First-principles data

| Formula | Symmetry | Case | Theory | r2SCAN+U BTE 4ph share of heat-carrying phonon scattering at T = 300 K [%] | Thermal-conductivity-weighted median phonon mean free path Λ_50 at 300 K (Boltzmann transport, r2SCAN with Hubbard U) [nm] |
|---|---|---|---|---|---|
| AlCrO₈W₂ | Cm, monoclinic | temperature: 300 | r2SCAN+U | 3.4 | 63.0 |
| AsNiO₃ | P-31m, trigonal | temperature: 300 | r2SCAN+U | 3.2 | 88.5 |